Calculated properties

With DFT-PBE, we obtain for Ta2NbTiC3 (R3m) (at 10 GPa) a cell volume per atom of 11.8 Å³ per atom. Calculations on an isolated sheet of Cr2Te2P with DFT-PBEsol (remark: not the ground state) yield a ΔHf of -0.22 eV per atom.